Computed values

1. rhombohedral perovskite lanthanum gallium oxide, +3.6% [0001]/[1-100] shear strain: PET-MAD-S 1.6 (machine-learned potential) E(ε) − E(0) 3.347 meV atom⁻¹, τ_shear 2.679 GPa
2. PdPtFe₄ (F-43m, cubic), uniaxial strain ε = +1% along [001]: MACE-MPA-0 (machine-learned potential) E(ε) − E(0) 0.709 meV atom⁻¹, longitudinal stress in uniaxial tension (+) or compression (−) 1.721 GPa
3. CuCo₇Ta₃Nb (P3m1, trigonal), +3% [1-100]/[0001] shear strain: MACE-MPA-0 (machine-learned potential) E(ε) − E(0) 1.481 meV atom⁻¹, τ_shear 1.234 GPa
4. Ag₂GeS₂Te (Imm2, orthorhombic), +3% [001]/[100] shear strain: PET-MAD-S 1.6 (machine-learned potential) E(ε) − E(0) 1.300 meV atom⁻¹, τ_shear 0.506 GPa